the (10-10) BaMn3As3 surface (P63/m) (15.0 Å film) was studied in HSE06 hybrid DFT, where its calculated band gap equals 0.0 eV.
the (100) AgZn2GaS4 surface (I-42m) (5.5 Å film) was studied in HSE06 hybrid DFT, where its calculated band gap equals 2.6 eV.
the (11-20) CsRbLa2O4 surface (P-6m2) (5.6 Å film) was studied in DFT (PBEsol), where its calculated band gap equals 1.4 eV.
Within r2SCAN meta-GGA, TiV3 (P4/nmm) is found to have a calculated band gap of 0.0 eV.
Rb2HgGeSe4 (I-4) was studied in N12-SX, where its calculated band gap equals 1.9 eV.
the (110) Mg2Rh3In surface (P4/mmm) (6.6 Å film) was studied in r2SCAN+SOC, where its calculated band gap equals 0.0 eV.
the (11-20) Hf4GaAsN2 surface (P-6m2) (8.2 Å film) was studied in DFT-LDA, where its calculated band gap equals 0.0 eV.
The (100) surface of Ti2CuH2 (I4/mmm) (6.2 Å film) was studied in HSE06 hybrid DFT, where its calculated band gap equals 0.0 eV.
Within DFT-LDA, Ru5Pt4 (I4/mmm) is found to have a calculated band gap of 0.0 eV.
the (100) KNa2VSe4 surface (I-42m) (7.5 Å film) was studied in HSE06 hybrid DFT, where its calculated band gap equals 2.2 eV.
The (100) surface of TiPd2Sn (I4/mmm) (8.5 Å film) was studied in TM, where its calculated band gap equals 0.0 eV.
Sr2MgSn (Fm-3m) was studied in DFT (PBEsol), where its calculated band gap equals 0.0 eV.
Within HSE06 hybrid DFT, the (11-20) surface of Pb3Sn2Se5 (R-3m) (6.4 Å film) is found to have a calculated band gap of 0.2 eV.
Within DFT (PBEsol), Zr2NbCo4Ge4 (Imm2) is found to have a calculated band gap of 0.0 eV.
Within MS1, the (110) Ti2NbIn surface (P4/mmm) (9.4 Å film) is found to have a calculated band gap of 0.0 eV.
Within DFT (PBEsol), the (110) surface of ZrPbO4 (I41/a) (3.7 Å film) is found to have a calculated band gap of 0.9 eV.
the (11-20) Hf2ZrTiN4 surface (R-3m) (4.7 Å film) was studied in DFT (PBEsol), where its calculated band gap equals 0.0 eV.
the (110) Ni2AgAl3 surface (P4/mmm) (8.1 Å film) was studied in HSE06 hybrid DFT, where its calculated band gap equals 0.0 eV.
Within HSE06 hybrid DFT, Mg3PdGa (Pmmn) is found to have a calculated band gap of 0.0 eV.
the (311) L12 Au3Cu surface (7.2 Å film) was studied in HSE06 hybrid DFT, where its calculated band gap equals 0.0 eV. When bulk Au3Cu (ordered L1_2, Pm-3m) is measured, the band gap is 0 eV (metallic, no gap).
Within HSE06 hybrid DFT, ZrOsFeSn (P-43m) is found to have a calculated band gap of 1.2 eV.
ScBiSb2S6 (Cm) was studied in B3PW91, where its calculated band gap equals 1.7 eV.
Within GAM, the (10-11) Li2CaAg2As2 surface (R-3m) (11.2 Å film) (remark: doubtful: the gap is so narrow that the bands may be crossed or inverted) is found to have a calculated band gap of 0.1 eV.
the (100) BaCuAs surface (I41md) (4.4 Å film) was studied in HSE06 hybrid DFT, where its calculated band gap equals 0.5 eV.
the (10-10) SrNiO3 surface (P63mc) (18.5 Å film) was studied in HSE06 hybrid DFT, where its calculated band gap equals 3.2 eV.
Within HSE06 hybrid DFT, a (010) film of LuNi (about 8 Å thick, with La for the outermost Lu) is found to have a calculated band gap of 0.0 eV.
Within GW (G₀W₀@r2SCAN), Cd2Zn4STe2Se3 (Cm) is found to have a calculated band gap of 2.0 eV.
the (100) SmAu2Si2 surface (I4/mmm) (4.3 Å film) was studied in PBEsol+U+SOC, where its calculated band gap equals 0.0 eV.
Within TASK, the (11-20) Ca4MgTe5 surface (R-3m) (6.6 Å film) is found to have a calculated band gap of 2.3 eV.
B2Al3N5 (Imm2) was studied in DFT (PBEsol), where its calculated band gap equals 2.9 eV.
Within HISS, a (10-10)-oriented film of ScZr2Zn6 (about 13 Å thick ({11-20} on the underlying hexagonal axes), with In for the outermost Zn) is found to have a calculated band gap of 0.0 eV.
Hf3AlC (Cmcm) was studied in HSE12s, where its calculated band gap equals 0.0 eV.